Calculated properties

Q: What does r2SCAN+rVV10 give for ZrTi3S6O2 (space group Amm2, orthorhombic) (remark: doubtful: it includes the strain energy of another functional's geometry)?
A: The ΔE_mix vs. Cmmm ZrTi3O8 and Cmmm ZrTi3S8 is 93.94 meV/atom.